Computed values

| Crystal | Functional | Remark | Result |
|---|---|---|---|
| amorphous B43K30Si18Al9 oxide | r²SCAN with HSE06's shift | a learned potential made the glass | calculated E_Tauc 6.70 eV; refractive index (633 nm) 1.499 |
| amorphous 44.9Al₂O₃–55.1SiO₂ (mol%) | DFT-r2SCAN | a learned potential made the glass | dielectric constant κ (static) 6.45 |
| amorphous As30Ge11Si11Te48 | r²SCAN+rVV10 | a learned potential made the glass | mass density (ρ) 4.935 g/cm^3; elastic modulus 20.7 GPa; mean coordination number 2.77; average bond length 2.570 Å; formation energy per atom (E_form) 0.0606 eV per atom |
| a-As₂₇Sb₂₃Ge₈Te₃₄.₄Se₇.₆ | DFT-HSE06 | a learned potential made the glass | calculated band gap Eg excluding band-tail states 1.37 eV |
| a-As₄₈Te₅₂ | r²SCAN+D3 | a learned potential made the glass | formation energy per atom (ΔEf) 0.117 eV per atom |
| amorphous 83SiO₂–17Sc₂O₃ (mol%) | a learned potential | - | mass density (ρ) 2.563 g/cm^3; number density 70.33 atoms/nm³; average cation CN 4.412 |
| amorphous Si58Zr24Al18 oxide | DFT-r2SCAN | a learned potential made the glass | dielectric constant κ (static) 6.73 |
| amorphous 64SnO₂–21SiO₂–15ZnO (mol%) | DFT-r2SCAN | a learned potential made the glass | dielectric constant κ (static) 12.3 |